Calculated properties

formula & space group & system & theory & remark & effective activation energy at 300 °C of diffusion by the Ni vacancy, formation plus migration [eV] & effective activation energy at 300 °C of diffusion by the Si vacancy, formation plus migration [eV] & effective activation energy at 300 °C of diffusion by the Ni antisite-vacancy pair, formation plus migration [eV] & effective activation energy at 300 °C of diffusion by the divacancy, formation plus migration [eV] & effective activation energy at 300 °C of diffusion by the Ni interstitial, formation plus migration [eV] & effective activation energy at 300 °C of diffusion by the Si interstitial, formation plus migration [eV] \\
\hline
NiSi2 & Fm-3m & 0.2 at.% excess Ni & r2SCAN + dilute-defect thermodynamics & this method missed its lab check on diffusion in compounds; which defect holds an off-stoichiometry is unsure & 3.76 & 1.55 & 1.88 & 3.37 & 3.65 & 5.10 \\